First-principles data

With PET-OMAD-S (machine-learned potential), we obtain for CNa6Se (No. 47) a lowest zone-center optical phonon frequency (negative if imaginary) of -84.69 cm-1.

With GGA-PBE, we obtain for Ag3Ta (No. 221) (keeping the TaIr3 lattice) (remark: without LO-TO splitting) a highest Γ-point phonon frequency of 209 cm-1.

With PET-MAD-S 1.6 (machine-learned potential), we obtain for BiGeS4Sb (No. 119) a lowest zone-center optical phonon frequency (negative if imaginary) of -184.6 cm-1.

Calculations on C3N3NbTi5 (No. 8) (uniaxially strained by -1.6% along [100]) with GFN1-xTB (tight binding) yield a volume of 8.9 A^3/atom.

Calculations on O4WZr (No. 123) with vdW-DF-cx yield a DOS near EF (about ±0.2 eV) of 0.603 states/eV per atom.

Calculations on GaInO3 (No. 8) (+2.4% equibiaxial strain in (001)) with GGA-PBEsol yield a ΔE vs. the undeformed cell of 6.901 meV atom⁻¹ and a mean in-plane stress σ∥ (positive = tensile) of 4.080 GPa.

Calculations on Cu2SeTe (No. 187) with r2SCAN meta-GGA (remark: doubtful: it includes the strain energy of another functional's geometry) yield a formation enthalpy of -0.01 eV/atom.

Calculations on cubic NZr (+1% equibiaxial strain in (001)) with GGA-PBEsol yield a lowest zone-center optical phonon frequency (negative if imaginary) of 472.4 cm-1.

Calculations on YBiGaN3 (P3m1) with GGA-PBEsol yield a calculated bandgap of 0.43 eV.

Calculations on GeMg2O6Si (No. 146) (ordered R3 structure with 12% unlike-atom pairs) with GGA-PBE yield an orientationally averaged effective hole mass (harmonic average) of 2.337 mₑ and an E_rel (reference: R3 ordering, 25% unlike pairs) of 113.9 meV atom⁻¹.

Calculations on Mo2N6WZr3 (No. 156) with GGA-PBE yield a volume of 11.3 A^3/atom.

With GGA-PBE, we obtain for a sheet of WSSe (-0.75% biaxial strain in its plane) a lowest zone-center optical phonon frequency (negative if imaginary) of 189.6 cm-1.

Calculations on BiLiO3 (No. 146) with GGA-PBEsol yield a calculated bandgap of 0.00 eV. In the lab, BiLiO3 (Pccn) shows a band gap of 1.63 eV.

With PBE0@PBE, we obtain for SeTe7W4 (No. 156) a calculated bandgap of 1.66 eV.

With MACE-MPA-0 (machine-learned potential), we obtain for CoCu2Pt (No. 10) (remark: without LO-TO splitting) a highest Γ-point phonon frequency of 237 cm-1.

With r2SCAN meta-GGA, we obtain for AlBi2FeO6 (No. 146) (remark: not the ground state) a formation enthalpy of -1.89 eV/atom.